DFT results

NiMo3 in Pm-3m, cubic by DFT-PBE -> density of states within about 0.2 eV of the Fermi energy 0.851 states/eV per atom, Fermi-surface average of v_F 5.206 10⁵ m/s